Calculated properties

Task: estimate the r²SCAN result for SrPdCd₄ (No. 63).
Answer: shear modulus G 16 GPa and modulus of elasticity 42 GPa

Task: estimate the DFT-LDA result for BaAuGa (No. 194).
Answer: cell volume per atom 26.2 Å³ per atom

Q: What does r²SCAN give for the Zr₃C₂ (1 0 0) surface (No. 70)?
A: The surface energy γ is 1.89 J/m2.

Q: What does r²SCAN give for TiWAl₆ (No. 123)?
A: The ρ is 5.40 g/cm³, the formation energy with respect to competing phases is 5 meV per atom, the E_coh per atom is 4.59 eV/atom and the total density of states (TDOS) at EF is 0.25 per eV per atom.

Q: What does r²SCAN give for orthorhombic Sr₂Si?
A: The electronic dielectric permittivity εel (r2SCAN meta-GGA) is 12.45.

Q: What does r²SCAN+U give for Ba₃CoO₅ (No. 140)?
A: The ΔEf is -2.40 eV/atom.

Q: What does r²SCAN give for the Heᵢ defect in SrBiO₃ (No. 14)?
A: The He binding energy (one added atom) is -1.04 eV, the ΔV on adding one He atom is 3.5 Å³ and the He-induced change in net cell magnetic moment (one atom added) is 0.00 Bohr magnetons.

Task: estimate the r²SCAN result for Hf₄N₅ (No. 87).
Answer: magnetization M 0.00 μ_B/atom

Task: estimate the r²SCAN result for β-TiCu₄.
Answer: magnetization M 0.00 μ_B/atom

Task: estimate the GGA-PBEsol result for the V_Ga⁰ defect in CaPt₄Ga₂ (No. 136) (at the Ga-rich extreme).
Answer: defect formation enthalpy ΔHf 2.44 eV

Q: What does r²SCAN+rVV10 give for NaHfSb₂ (No. 166)?
A: The cell volume per atom is 27.1 Å³ per atom.

Q: What does r²SCAN+rVV10 give for the (100) surface of NiPdSb6 (C2/m) (no spin)?
A: The vacuum work function is 4.54 eV.

Task: estimate the G₀W₀@r²SCAN (with r²SCAN's spin-orbit coupling added) result for Mg₅SeS₄ (No. 139).
Answer: calculated G0W0+SOC direct band gap 4.54 eV and smallest vertical gap minus band gap by single-shot GW including spin-orbit effects 0.15 eV

Task: estimate the r²SCAN result for Li₄Fe₃Cr₃Sb₂O₁₆ (No. 8).
Answer: cell volume per atom 10.2 Å³ per atom

Task: estimate the GGA-PBEsol result for Cr₄OsGaC₂ (No. 187).
Answer: shear modulus G 161 GPa and modulus of elasticity 402 GPa

Q: What does r²SCAN give for Sr3GeO5 (I4cm)?
A: The ΔEf is -2.77 eV/atom.